{"formula": "amorphous InGaZnO4", "case": "O atom (bonded to 1 In, 1 Ga and 2 Zn; 2.48 Å from the defect) at interstitial H (charge -1; as H on metal; nearest metals Zn at 1.7 Å, In at 1.8 Å, Zn at 2.8 Å, In at 2.8 Å and Ga at 2.9 Å)", "xc": "r²SCAN", "remark": "not checked against measurements; a learned potential made the glass; usually not the lowest form at this charge; without the cell's charged background, about 0.2 eV higher per unit of positive charge; with the core hole its sign may differ", "initial-state O 1s core-level shift (CLS) from the mean O binding energy in the defect-free film [eV]": -0.01, "O 1s binding energy shift without final-state effects, relative to the same atom in the absence of the defect [eV]": -0.23}